Calculated properties

[DFT (PBEsol)] Mg2Co3As [R-3m]: DOS within ~0.2 eV of EF = 0.849 states/eV per atom, near-EF spin polarization = -53.84 %, arithmetic mean of the Voigt and Reuss shear moduli = 73.98 GPa, Hill-averaged Young's modulus = 189.2 GPa, elastic constant C11 = 238.9 GPa, elastic constant C12 = 90.23 GPa
[DFT (r2SCAN)] cubic Mo3P (molybdenum phosphide) [Pm-3n], cell parameters taken from V3P: DOS within ~0.2 eV of EF = 0.445 states/eV per atom